formula & space group & functional & remark & ΔHf [eV per atom] & experimental value \\
\hline
Br2OPb2 & No. 65 & SevenNet-0 (machine-learned potential) & - & -0.9 & Br2OPb2 (phase not stated): formation enthalpy -511.7 kJ/mol, or -1.061 eV/atom (298 K) \\
Cd3Mg2O8Sn3 & No. 99 & LDA & doubtful: it includes the strain energy of another functional's geometry & -1.5 & - \\
CoCuNi2 & No. 10 & LDA & - & 0.1 & - \\
GeSc2Se2Te2 & No. 119 & PET-OMAD-S (machine-learned potential) & - & -1.0 & - \\
Mg2Nb & Fddd & GGA-PBEsol & - & 0.5 & - \\
Pb2SSe & No. 156 & GGA-PBE & doubtful & -0.5 & - \\
Ca2LaNaO12Ti4 & No. 111 & revPBE & doubtful: it includes the strain energy of another functional's geometry & -2.9 & - \\
Hg3S2Se & No. 156 & GGA-PBE & - & -0.1 & - \\
GaAlB2N4 & Cm & LDA & doubtful: it includes the strain energy of another functional's geometry & -1.1 & - \\
Co10Fe3Ni & No. 156 & SevenNet-l3i5 (machine-learned potential) & - & 0.0 & - \\
Mo4Te3 & R-3m & LDA & - & 0.5 & - \\
GeBiSbSe4 & I-4m2 & optB88-vdW & - & -0.2 & - \\